crystal  symmetry  functional  r2SCAN work of adhesion to Ru(0001) [J/m^2]  wetting ratio Wad/2γ with Ru(0001) (r²SCAN)
hexagonal Ge3LaTi  P63/mmc  DFT (r2SCAN)  2.69  0.477